Relaxed structures from a DFT study of Ti(CH3)Cl3 adsorbed on Al-terminated γ-TiAl(110) precovered with 8.8 Cl per nm²

They can include metastable forms and reference structures, such as a clean host or a free molecule. Learned potentials proposed many of the starting structures, and made any amorphous part.

A slab (Al48CCl15H3Ti37), relaxed in rev-vdW-DF2 with the first 48 atoms held:
104
Lattice="12.1905 0 0 -4.0635 11.2331 0 0 0 30" pbc="T T F"
Al 0 1.404 6
Al 4.064 1.404 6
Al 8.127 1.404 6
Al 0 4.212 6
Al 4.064 4.212 6
Al 8.127 4.212 6
Al 0 7.021 6
Al 4.064 7.021 6
Al 8.127 7.021 6
Al 0 9.829 6
Al 4.064 9.829 6
Al 8.127 9.829 6
Ti 2.032 0 7.404
Ti 6.095 0 7.404
Ti 10.159 0 7.404
Ti 2.032 2.808 7.404
Ti 6.095 2.808 7.404
Ti 10.159 2.808 7.404
Ti -2.032 5.617 7.404
Ti 2.032 5.617 7.404
Ti 6.095 5.617 7.404
Ti -2.032 8.425 7.404
Ti 2.032 8.425 7.404
Ti 6.095 8.425 7.404
Al 0 1.404 8.808
Al 4.064 1.404 8.808
Al 8.127 1.404 8.808
Al 0 4.212 8.808
Al 4.064 4.212 8.808
Al 8.127 4.212 8.808
Al 0 7.021 8.808
Al 4.064 7.021 8.808
Al 8.127 7.021 8.808
Al 0 9.829 8.808
Al 4.064 9.829 8.808
Al 8.127 9.829 8.808
Ti 2.032 0 10.212
Ti 6.095 0 10.212
Ti 10.159 0 10.212
Ti 2.032 2.808 10.212
Ti 6.095 2.808 10.212
Ti 10.159 2.808 10.212
Ti -2.032 5.617 10.212
Ti 2.032 5.617 10.212
Ti 6.095 5.617 10.212
Ti -2.032 8.425 10.212
Ti 2.032 8.425 10.212
Ti 6.095 8.425 10.212
Al 8.149 1.405 11.562
Al 4.058 4.149 11.627
Al 8.141 4.245 11.575
Al 4.053 6.988 11.567
Al 8.134 7.081 11.617
Al 4.041 9.833 11.559
Al -0.022 1.393 11.698
Al 4.034 1.408 11.712
Al -0.037 4.232 11.687
Al 0.036 6.995 11.683
Al 0.021 9.842 11.692
Al 8.155 9.823 11.709
Ti 6.251 2.793 12.915
Ti 6.099 5.624 12.941
Ti 5.944 8.444 12.902
Ti 6.195 0.059 13.006
Ti 10.085 2.836 13.043
Ti 2.145 5.574 13.01
Ti 10.041 5.662 13.041
Ti 2.099 8.403 13.024
Ti 5.988 11.178 13.009
Ti 1.911 2.864 13.067
Ti -1.905 8.359 13.057
Ti -2.034 11.223 13.081
Al 8.055 4.255 14.348
Al 4.124 6.988 14.313
Al 7.87 7.018 14.332
Al 8.24 1.417 14.446
Al 4.359 4.243 14.356
Al 3.948 9.809 14.43
Al 11.501 1.318 14.736
Al 0.682 9.906 14.727
Cl 1.739 1.459 15.07
Cl 1.287 4.5 15.097
Cl -1.749 9.739 15.061
Al -1.179 3.987 15.176
Cl -1.214 6.686 15.151
Al 1.214 7.245 15.161
Al 5.665 1.252 15.409
Al 6.518 9.967 15.404
Cl 4.392 3.028 16.341
Cl 7.799 8.238 16.329
Cl 7.575 1.565 16.726
Cl 4.618 9.517 16.717
Cl 11.394 0.347 16.886
Cl 0.734 10.886 16.88
Cl -1.276 3.986 17.314
Cl 7.513 4.977 17.317
Cl 1.512 7.161 17.281
H 4.122 5.543 18.039
H 4.994 7.071 18.443
C 4.703 6.073 18.811
Ti 6.392 5.015 19.224
H 4.095 6.174 19.725
Cl 5.737 3.028 19.867
Cl 7.427 6.157 20.773

A slab (Al48CCl15H3Ti37), relaxed in rev-vdW-DF2 with the first 48 atoms held:
104
Lattice="12.1905 0 0 -4.0635 11.2331 0 0 0 30" pbc="T T F"
Al 0 1.404 6
Al 4.064 1.404 6
Al 8.127 1.404 6
Al 0 4.212 6
Al 4.064 4.212 6
Al 8.127 4.212 6
Al 0 7.021 6
Al 4.064 7.021 6
Al 8.127 7.021 6
Al 0 9.829 6
Al 4.064 9.829 6
Al 8.127 9.829 6
Ti 2.032 0 7.404
Ti 6.095 0 7.404
Ti 10.159 0 7.404
Ti 2.032 2.808 7.404
Ti 6.095 2.808 7.404
Ti 10.159 2.808 7.404
Ti -2.032 5.617 7.404
Ti 2.032 5.617 7.404
Ti 6.095 5.617 7.404
Ti -2.032 8.425 7.404
Ti 2.032 8.425 7.404
Ti 6.095 8.425 7.404
Al 0 1.404 8.808
Al 4.064 1.404 8.808
Al 8.127 1.404 8.808
Al 0 4.212 8.808
Al 4.064 4.212 8.808
Al 8.127 4.212 8.808
Al 0 7.021 8.808
Al 4.064 7.021 8.808
Al 8.127 7.021 8.808
Al 0 9.829 8.808
Al 4.064 9.829 8.808
Al 8.127 9.829 8.808
Ti 2.032 0 10.212
Ti 6.095 0 10.212
Ti 10.159 0 10.212
Ti 2.032 2.808 10.212
Ti 6.095 2.808 10.212
Ti 10.159 2.808 10.212
Ti -2.032 5.617 10.212
Ti 2.032 5.617 10.212
Ti 6.095 5.617 10.212
Ti -2.032 8.425 10.212
Ti 2.032 8.425 10.212
Ti 6.095 8.425 10.212
Al 8.149 1.405 11.562
Al 4.058 4.149 11.627
Al 8.141 4.246 11.575
Al 4.052 6.988 11.567
Al 8.135 7.081 11.617
Al 4.041 9.833 11.559
Al -0.022 1.393 11.698
Al 4.034 1.408 11.712
Al -0.037 4.232 11.687
Al 0.036 6.996 11.683
Al 0.021 9.842 11.693
Al 8.156 9.823 11.709
Ti 6.251 2.793 12.916
Ti 6.098 5.623 12.941
Ti 5.944 8.443 12.903
Ti 6.196 0.059 13.006
Ti 10.086 2.836 13.043
Ti 2.144 5.574 13.01
Ti 10.042 5.662 13.041
Ti 2.1 8.402 13.024
Ti 5.988 11.177 13.009
Ti 1.91 2.864 13.067
Ti -1.905 8.359 13.057
Ti -2.034 11.224 13.081
Al 8.056 4.255 14.346
Al 4.124 6.987 14.312
Al 7.87 7.016 14.333
Al 8.241 1.417 14.446
Al 4.357 4.242 14.355
Al 3.948 9.808 14.431
Al 11.5 1.318 14.736
Al 0.683 9.906 14.728
Cl 1.737 1.46 15.071
Cl 1.284 4.5 15.099
Cl -1.747 9.74 15.061
Al -1.183 3.987 15.177
Cl -1.214 6.688 15.15
Al 1.215 7.244 15.162
Al 5.666 1.254 15.409
Al 6.518 9.966 15.405
Cl 4.391 3.028 16.341
Cl 7.802 8.239 16.327
Cl 7.577 1.567 16.725
Cl 4.619 9.511 16.717
Cl 11.392 0.348 16.887
Cl 0.737 10.887 16.881
Cl -1.292 3.991 17.314
Cl 7.474 4.987 17.325
Cl 1.516 7.159 17.281
H 4.082 5.518 18.123
H 4.957 7.044 18.529
C 4.68 6.039 18.888
Ti 6.383 4.982 19.25
H 4.097 6.122 19.82
Cl 5.749 2.977 19.86
Cl 7.437 6.098 20.804

A slab (Al48CCl15H3Ti37), relaxed in rev-vdW-DF2 with the first 48 atoms held:
104
Lattice="12.1905 0 0 -4.0635 11.2331 0 0 0 30" pbc="T T F"
Al 0 1.404 6
Al 4.064 1.404 6
Al 8.127 1.404 6
Al 0 4.212 6
Al 4.064 4.212 6
Al 8.127 4.212 6
Al 0 7.021 6
Al 4.064 7.021 6
Al 8.127 7.021 6
Al 0 9.829 6
Al 4.064 9.829 6
Al 8.127 9.829 6
Ti 2.032 0 7.404
Ti 6.095 0 7.404
Ti 10.159 0 7.404
Ti 2.032 2.808 7.404
Ti 6.095 2.808 7.404
Ti 10.159 2.808 7.404
Ti -2.032 5.617 7.404
Ti 2.032 5.617 7.404
Ti 6.095 5.617 7.404
Ti -2.032 8.425 7.404
Ti 2.032 8.425 7.404
Ti 6.095 8.425 7.404
Al 0 1.404 8.808
Al 4.064 1.404 8.808
Al 8.127 1.404 8.808
Al 0 4.212 8.808
Al 4.064 4.212 8.808
Al 8.127 4.212 8.808
Al 0 7.021 8.808
Al 4.064 7.021 8.808
Al 8.127 7.021 8.808
Al 0 9.829 8.808
Al 4.064 9.829 8.808
Al 8.127 9.829 8.808
Ti 2.032 0 10.212
Ti 6.095 0 10.212
Ti 10.159 0 10.212
Ti 2.032 2.808 10.212
Ti 6.095 2.808 10.212
Ti 10.159 2.808 10.212
Ti -2.032 5.617 10.212
Ti 2.032 5.617 10.212
Ti 6.095 5.617 10.212
Ti -2.032 8.425 10.212
Ti 2.032 8.425 10.212
Ti 6.095 8.425 10.212
Al 8.122 1.403 11.57
Al 8.113 4.242 11.578
Al 0.026 6.999 11.624
Al 4.06 6.997 11.595
Al 4.049 9.81 11.6
Al 0.004 1.407 11.69
Al 4.079 1.404 11.67
Al -0.035 4.206 11.667
Al 4.059 4.192 11.692
Al 8.125 7.066 11.655
Al 0.013 9.833 11.664
Al 8.124 9.818 11.697
Ti 6.22 2.813 12.933
Ti 10.104 0.022 12.958
Ti 2.021 2.777 12.986
Ti 10.057 2.841 13.034
Ti 2.042 5.623 12.962
Ti 10.049 5.617 13.004
Ti -1.901 8.369 13.023
Ti 2.041 8.419 13.037
Ti 6.018 8.397 13.047
Ti -2.02 11.188 13.002
Ti 6.178 0.026 13.064
Ti 6.092 5.621 13.095
Al 4.041 6.96 14.26
Al 8.137 1.392 14.439
Al 8.11 4.173 14.429
Al 4.124 9.778 14.438
Al 7.976 6.986 14.467
Al 7.475 9.936 14.68
Cl 2.62 1.364 14.926
Cl 1.432 4.259 14.889
Cl -1.128 6.834 14.904
Cl -2.388 9.751 15.012
Al 5.012 1.584 15.051
Al -1.073 4.018 15.125
Al 10.844 1.299 15.231
Al 1.404 10.101 15.308
Al 1.33 7.268 15.443
Al 5.727 4.922 15.664
Ti 6.023 7.881 15.971
Cl 4.288 3.402 16.457
C 8.309 7.143 16.509
Cl 8.952 1.179 16.626
H 8.865 6.194 16.559
Cl 7.554 4.015 16.736
H 9.016 7.96 16.688
Cl 3.959 9.171 16.716
Cl 0.121 1.577 16.814
Cl 0.236 8.941 16.835
Cl 5.608 0.555 17.02
Cl 7.068 9.786 16.975
Cl -1.259 4.598 17.178
Cl 1.934 6.246 17.227
H 7.666 7.085 17.401
Cl 5.298 6.251 17.576

A slab (Al48CCl15H3Ti37), relaxed in rev-vdW-DF2 with the first 48 atoms held:
104
Lattice="12.1905 0 0 -4.0635 11.2331 0 0 0 30" pbc="T T F"
Al 0 1.404 6
Al 4.064 1.404 6
Al 8.127 1.404 6
Al 0 4.212 6
Al 4.064 4.212 6
Al 8.127 4.212 6
Al 0 7.021 6
Al 4.064 7.021 6
Al 8.127 7.021 6
Al 0 9.829 6
Al 4.064 9.829 6
Al 8.127 9.829 6
Ti 2.032 0 7.404
Ti 6.095 0 7.404
Ti 10.159 0 7.404
Ti 2.032 2.808 7.404
Ti 6.095 2.808 7.404
Ti 10.159 2.808 7.404
Ti -2.032 5.617 7.404
Ti 2.032 5.617 7.404
Ti 6.095 5.617 7.404
Ti -2.032 8.425 7.404
Ti 2.032 8.425 7.404
Ti 6.095 8.425 7.404
Al 0 1.404 8.808
Al 4.064 1.404 8.808
Al 8.127 1.404 8.808
Al 0 4.212 8.808
Al 4.064 4.212 8.808
Al 8.127 4.212 8.808
Al 0 7.021 8.808
Al 4.064 7.021 8.808
Al 8.127 7.021 8.808
Al 0 9.829 8.808
Al 4.064 9.829 8.808
Al 8.127 9.829 8.808
Ti 2.032 0 10.212
Ti 6.095 0 10.212
Ti 10.159 0 10.212
Ti 2.032 2.808 10.212
Ti 6.095 2.808 10.212
Ti 10.159 2.808 10.212
Ti -2.032 5.617 10.212
Ti 2.032 5.617 10.212
Ti 6.095 5.617 10.212
Ti -2.032 8.425 10.212
Ti 2.032 8.425 10.212
Ti 6.095 8.425 10.212
Al 4.046 9.821 11.545
Al 8.134 1.427 11.561
Al 4.058 4.174 11.633
Al 8.114 4.251 11.592
Al 4.064 6.998 11.557
Al 8.13 7.079 11.632
Al 0.001 1.385 11.75
Al 4.052 1.407 11.671
Al -0.025 4.218 11.702
Al 0.032 6.979 11.678
Al 0.016 9.805 11.669
Al 8.171 9.832 11.747
Ti 6.187 0.012 12.905
Ti 5.947 8.451 12.906
Ti 6.122 2.829 12.959
Ti 10.077 2.862 13.006
Ti 2.145 5.598 12.973
Ti 6.062 5.629 12.971
Ti 2.112 8.37 13.026
Ti 5.95 11.176 12.993
Ti 2.005 2.829 13.056
Ti 9.996 5.635 13.075
Ti -1.893 8.337 13.082
Ti -1.926 11.228 13.124
Al 4.152 6.991 14.316
Al 8.09 1.396 14.4
Al 7.861 6.995 14.354
Al 3.938 9.81 14.43
Al 8.03 4.213 14.467
Al 11.301 1.338 14.748
Al 4.817 1.414 14.75
Al 0.726 9.891 14.721
Al 4.935 4.237 14.918
Cl 1.468 4.442 15.008
Cl 2.409 1.528 15.112
Al -1.126 4.007 15.146
Cl -1.149 6.672 15.14
Cl -1.745 9.719 15.092
Al 1.27 7.251 15.191
Al 6.539 9.987 15.372
Cl 7.737 8.217 16.326
Cl 7.936 2.63 16.392
Cl 4.937 0.009 16.664
Cl 4.654 9.796 16.738
Cl 11.706 0.37 16.782
Cl 4.396 4.164 16.995
Cl -1.05 4.073 17.276
Cl 1.589 7.147 17.295
H 4.723 7.212 18.393
Cl 7.757 5.518 18.662
C 4.785 6.911 19.451
H 4.377 5.896 19.575
Cl 7.392 8.998 19.795
Ti 6.739 6.912 20.023
H 4.23 7.627 20.079
Cl 6.737 6.234 22.101

A slab (Al48CCl15H3Ti37), relaxed in rev-vdW-DF2 with the first 48 atoms held:
104
Lattice="12.1905 0 0 -4.0635 11.2331 0 0 0 30" pbc="T T F"
Al 0 1.404 6
Al 4.064 1.404 6
Al 8.127 1.404 6
Al 0 4.212 6
Al 4.064 4.212 6
Al 8.127 4.212 6
Al 0 7.021 6
Al 4.064 7.021 6
Al 8.127 7.021 6
Al 0 9.829 6
Al 4.064 9.829 6
Al 8.127 9.829 6
Ti 2.032 0 7.404
Ti 6.095 0 7.404
Ti 10.159 0 7.404
Ti 2.032 2.808 7.404
Ti 6.095 2.808 7.404
Ti 10.159 2.808 7.404
Ti -2.032 5.617 7.404
Ti 2.032 5.617 7.404
Ti 6.095 5.617 7.404
Ti -2.032 8.425 7.404
Ti 2.032 8.425 7.404
Ti 6.095 8.425 7.404
Al 0 1.404 8.808
Al 4.064 1.404 8.808
Al 8.127 1.404 8.808
Al 0 4.212 8.808
Al 4.064 4.212 8.808
Al 8.127 4.212 8.808
Al 0 7.021 8.808
Al 4.064 7.021 8.808
Al 8.127 7.021 8.808
Al 0 9.829 8.808
Al 4.064 9.829 8.808
Al 8.127 9.829 8.808
Ti 2.032 0 10.212
Ti 6.095 0 10.212
Ti 10.159 0 10.212
Ti 2.032 2.808 10.212
Ti 6.095 2.808 10.212
Ti 10.159 2.808 10.212
Ti -2.032 5.617 10.212
Ti 2.032 5.617 10.212
Ti 6.095 5.617 10.212
Ti -2.032 8.425 10.212
Ti 2.032 8.425 10.212
Ti 6.095 8.425 10.212
Al 4.039 1.382 11.56
Al 8.14 1.411 11.611
Al -0.019 4.234 11.63
Al 4.051 4.173 11.6
Al 8.143 4.231 11.6
Al 4.059 6.994 11.584
Al 4.074 9.84 11.588
Al -0.004 1.414 11.663
Al 0.042 7.035 11.664
Al 8.139 7.009 11.653
Al -0.007 9.825 11.711
Al 8.125 9.826 11.673
Ti 6.216 2.815 13.037
Ti -1.984 5.601 13.042
Ti 2.077 5.602 12.959
Ti -2.004 8.344 13.03
Ti 6.017 8.378 12.95
Ti 2.119 11.228 13.009
Ti 10.138 0.029 13.051
Ti 1.847 2.882 13.092
Ti 10.111 2.865 13.068
Ti 6.042 5.559 13.064
Ti 2.13 8.433 13.095
Ti -2.099 11.228 13.069
Al 4.122 1.447 14.061
Al 4.145 4.196 14.293
Al 8.163 4.233 14.39
Al 4.081 7.01 14.403
Al 7.865 6.996 14.438
Al 4.199 9.819 14.44
Al 8.421 1.426 14.502
Al 7.45 9.704 14.687
Cl -1.249 6.888 14.993
Cl -2.378 9.725 15.021
Cl 1.203 4.462 15.064
Al 1.159 7.108 15.129
Cl 2.193 1.452 15.152
Cl 6.162 1.454 15.279
Al 1.505 9.739 15.384
Al -1.168 3.846 15.506
Al 10.823 0.864 15.551
Ti 6.096 5.546 15.849
C 7.97 6.919 16.526
Cl 4.262 3.951 16.561
Cl 4.654 7.121 16.742
H 8.246 7.975 16.661
Cl 3.394 9.905 16.682
Cl 8.985 1.365 16.819
Cl 7.531 3.998 16.752
H 8.837 6.313 16.812
Cl 0.125 10.528 16.849
Cl -0.096 2.098 16.897
Cl 7.15 10.123 16.935
H 7.212 6.796 17.326
Cl 1.276 6.993 17.266
Cl -1.499 4.847 17.389

A slab (Al48CCl15H3Ti37), relaxed in rev-vdW-DF2 with the first 48 atoms held:
104
Lattice="12.1905 0 0 -4.0635 11.2331 0 0 0 30" pbc="T T F"
Al 0 1.404 6
Al 4.064 1.404 6
Al 8.127 1.404 6
Al 0 4.212 6
Al 4.064 4.212 6
Al 8.127 4.212 6
Al 0 7.021 6
Al 4.064 7.021 6
Al 8.127 7.021 6
Al 0 9.829 6
Al 4.064 9.829 6
Al 8.127 9.829 6
Ti 2.032 0 7.404
Ti 6.095 0 7.404
Ti 10.159 0 7.404
Ti 2.032 2.808 7.404
Ti 6.095 2.808 7.404
Ti 10.159 2.808 7.404
Ti -2.032 5.617 7.404
Ti 2.032 5.617 7.404
Ti 6.095 5.617 7.404
Ti -2.032 8.425 7.404
Ti 2.032 8.425 7.404
Ti 6.095 8.425 7.404
Al 0 1.404 8.808
Al 4.064 1.404 8.808
Al 8.127 1.404 8.808
Al 0 4.212 8.808
Al 4.064 4.212 8.808
Al 8.127 4.212 8.808
Al 0 7.021 8.808
Al 4.064 7.021 8.808
Al 8.127 7.021 8.808
Al 0 9.829 8.808
Al 4.064 9.829 8.808
Al 8.127 9.829 8.808
Ti 2.032 0 10.212
Ti 6.095 0 10.212
Ti 10.159 0 10.212
Ti 2.032 2.808 10.212
Ti 6.095 2.808 10.212
Ti 10.159 2.808 10.212
Ti -2.032 5.617 10.212
Ti 2.032 5.617 10.212
Ti 6.095 5.617 10.212
Ti -2.032 8.425 10.212
Ti 2.032 8.425 10.212
Ti 6.095 8.425 10.212
Al 4.046 9.821 11.545
Al 8.134 1.427 11.561
Al 4.058 4.174 11.633
Al 8.114 4.251 11.592
Al 4.064 6.998 11.557
Al 8.13 7.079 11.632
Al 0.001 1.386 11.75
Al 4.052 1.407 11.671
Al -0.025 4.218 11.702
Al 0.032 6.979 11.678
Al 0.016 9.805 11.669
Al 8.172 9.833 11.747
Ti 6.187 0.013 12.904
Ti 5.947 8.451 12.906
Ti 6.122 2.829 12.959
Ti 10.077 2.862 13.006
Ti 2.145 5.598 12.973
Ti 6.062 5.629 12.971
Ti 2.112 8.37 13.026
Ti 5.95 11.176 12.993
Ti 2.005 2.829 13.056
Ti 9.995 5.635 13.075
Ti -1.893 8.337 13.082
Ti -1.925 11.228 13.124
Al 4.153 6.991 14.316
Al 8.09 1.396 14.4
Al 7.861 6.995 14.355
Al 3.938 9.81 14.43
Al 8.03 4.213 14.467
Al 4.817 1.414 14.75
Al 0.726 9.892 14.721
Al 11.299 1.339 14.75
Al 4.936 4.237 14.918
Cl 1.467 4.443 15.008
Cl 2.409 1.528 15.112
Al -1.127 4.008 15.145
Cl -1.15 6.672 15.139
Cl -1.745 9.719 15.093
Al 1.269 7.251 15.191
Al 6.539 9.986 15.372
Cl 7.737 8.218 16.327
Cl 7.935 2.628 16.392
Cl 4.937 0.009 16.664
Cl 4.654 9.796 16.738
Cl 11.705 0.37 16.783
Cl 4.396 4.167 16.995
Cl -1.052 4.074 17.276
Cl 1.588 7.147 17.295
H 4.705 7.218 18.419
Cl 7.741 5.512 18.654
C 4.776 6.906 19.473
H 4.369 5.889 19.589
Cl 7.39 8.987 19.804
Ti 6.735 6.901 20.029
H 4.227 7.614 20.114
Cl 6.748 6.214 22.105

A slab (Al48CCl15H3Ti37), relaxed in rev-vdW-DF2 with the first 48 atoms held:
104
Lattice="12.1905 0 0 -4.0635 11.2331 0 0 0 30" pbc="T T F"
Al 0 1.404 6
Al 4.064 1.404 6
Al 8.127 1.404 6
Al 0 4.212 6
Al 4.064 4.212 6
Al 8.127 4.212 6
Al 0 7.021 6
Al 4.064 7.021 6
Al 8.127 7.021 6
Al 0 9.829 6
Al 4.064 9.829 6
Al 8.127 9.829 6
Ti 2.032 0 7.404
Ti 6.095 0 7.404
Ti 10.159 0 7.404
Ti 2.032 2.808 7.404
Ti 6.095 2.808 7.404
Ti 10.159 2.808 7.404
Ti -2.032 5.617 7.404
Ti 2.032 5.617 7.404
Ti 6.095 5.617 7.404
Ti -2.032 8.425 7.404
Ti 2.032 8.425 7.404
Ti 6.095 8.425 7.404
Al 0 1.404 8.808
Al 4.064 1.404 8.808
Al 8.127 1.404 8.808
Al 0 4.212 8.808
Al 4.064 4.212 8.808
Al 8.127 4.212 8.808
Al 0 7.021 8.808
Al 4.064 7.021 8.808
Al 8.127 7.021 8.808
Al 0 9.829 8.808
Al 4.064 9.829 8.808
Al 8.127 9.829 8.808
Ti 2.032 0 10.212
Ti 6.095 0 10.212
Ti 10.159 0 10.212
Ti 2.032 2.808 10.212
Ti 6.095 2.808 10.212
Ti 10.159 2.808 10.212
Ti -2.032 5.617 10.212
Ti 2.032 5.617 10.212
Ti 6.095 5.617 10.212
Ti -2.032 8.425 10.212
Ti 2.032 8.425 10.212
Ti 6.095 8.425 10.212
Al 8.125 1.431 11.554
Al 4.061 4.176 11.639
Al 8.099 4.234 11.578
Al 4.091 6.998 11.577
Al 8.129 7.057 11.641
Al 4.065 9.803 11.553
Al 0.001 1.428 11.712
Al 4.039 1.389 11.691
Al -0.025 4.241 11.711
Al 0.026 6.993 11.711
Al 0 9.805 11.713
Al 8.151 9.844 11.691
Ti 6.214 0.003 12.9
Ti 6.098 2.808 12.947
Ti 6.089 8.426 12.945
Ti 5.977 11.231 12.9
Ti 10.059 2.877 13.018
Ti 2.207 5.624 13.025
Ti 6.094 5.615 13.018
Ti 9.985 5.608 13.026
Ti 2.135 8.356 13.019
Ti 2.031 0 13.113
Ti 2.001 2.848 13.06
Ti -2.002 8.385 13.06
Al 8.076 1.389 14.396
Al 4.116 9.844 14.397
Al 7.985 4.204 14.462
Al 4.207 7.03 14.459
Al 4.763 1.384 14.7
Al 7.428 9.849 14.698
Al 11.044 1.313 14.888
Al 4.918 4.217 14.913
Al 7.284 7.016 14.897
Al 1.148 9.919 14.887
Cl 1.408 4.429 15.011
Cl -1.4 6.804 15.011
Cl 2.381 1.494 15.103
Cl -2.381 9.738 15.102
Al -1.181 3.997 15.162
Al 1.181 7.235 15.161
Cl 7.87 2.619 16.384
Cl 4.32 8.622 16.395
Cl 11.425 0.045 16.732
Cl 0.766 11.183 16.732
Cl 4.352 4.154 16.981
Cl 7.863 7.107 16.961
Cl -1.172 4.193 17.277
Cl 1.175 7.04 17.277
H 5.286 6.921 18.639
Cl 7.353 4.296 19.577
H 4.217 5.906 19.681
C 4.98 6.699 19.674
H 4.593 7.607 20.162
Cl 8.039 7.748 20.627
Ti 6.641 6.058 20.672
Cl 5.947 5.579 22.692

A slab (Al48Cl12Ti36), relaxed in rev-vdW-DF2 with the first 48 atoms held:
96
Lattice="12.1905 0 0 -4.0635 11.2331 0 0 0 30" pbc="T T F"
Al 0 1.404 6
Al 4.064 1.404 6
Al 8.127 1.404 6
Al 0 4.212 6
Al 4.064 4.212 6
Al 8.127 4.212 6
Al 0 7.021 6
Al 4.064 7.021 6
Al 8.127 7.021 6
Al 0 9.829 6
Al 4.064 9.829 6
Al 8.127 9.829 6
Ti 2.032 0 7.404
Ti 6.095 0 7.404
Ti 10.159 0 7.404
Ti 2.032 2.808 7.404
Ti 6.095 2.808 7.404
Ti 10.159 2.808 7.404
Ti -2.032 5.617 7.404
Ti 2.032 5.617 7.404
Ti 6.095 5.617 7.404
Ti -2.032 8.425 7.404
Ti 2.032 8.425 7.404
Ti 6.095 8.425 7.404
Al 0 1.404 8.808
Al 4.064 1.404 8.808
Al 8.127 1.404 8.808
Al 0 4.212 8.808
Al 4.064 4.212 8.808
Al 8.127 4.212 8.808
Al 0 7.021 8.808
Al 4.064 7.021 8.808
Al 8.127 7.021 8.808
Al 0 9.829 8.808
Al 4.064 9.829 8.808
Al 8.127 9.829 8.808
Ti 2.032 0 10.212
Ti 6.095 0 10.212
Ti 10.159 0 10.212
Ti 2.032 2.808 10.212
Ti 6.095 2.808 10.212
Ti 10.159 2.808 10.212
Ti -2.032 5.617 10.212
Ti 2.032 5.617 10.212
Ti 6.095 5.617 10.212
Ti -2.032 8.425 10.212
Ti 2.032 8.425 10.212
Ti 6.095 8.425 10.212
Al 8.149 1.402 11.561
Al 4.054 4.153 11.625
Al 8.141 4.248 11.572
Al 4.049 6.987 11.571
Al 8.135 7.081 11.627
Al 4.041 9.831 11.561
Al -0.02 1.389 11.694
Al 4.033 1.41 11.707
Al -0.036 4.232 11.681
Al 0.036 7.001 11.679
Al 0.02 9.845 11.693
Al 8.158 9.823 11.708
Ti 6.244 2.796 12.91
Ti 5.944 8.438 12.911
Ti 6.198 0.065 13.007
Ti 10.091 2.827 13.026
Ti 2.129 5.571 13.019
Ti 6.092 5.618 12.95
Ti 10.062 5.663 13.021
Ti 2.097 8.407 13.027
Ti 5.992 11.17 13.007
Ti 2.032 -0.001 13.084
Ti 1.908 2.867 13.062
Ti -1.9 8.366 13.064
Al 8.074 4.25 14.313
Al 4.113 6.986 14.314
Al 7.861 6.996 14.349
Al 8.245 1.421 14.438
Al 4.33 4.237 14.351
Al 3.943 9.814 14.438
Al 11.508 1.319 14.728
Al 0.681 9.918 14.729
Cl 1.754 1.48 15.068
Cl 1.231 4.52 15.125
Cl -1.237 6.721 15.123
Cl -1.757 9.756 15.07
Al -1.213 3.983 15.169
Al 1.206 7.25 15.167
Al 5.664 1.298 15.408
Al 6.522 9.94 15.411
Cl 4.404 3.066 16.358
Cl 7.78 8.173 16.357
Cl 7.573 1.69 16.715
Cl 4.613 9.552 16.717
Cl 11.428 0.323 16.87
Cl 0.761 10.916 16.871
Cl 10.666 4.063 17.284
Cl 1.503 7.181 17.285
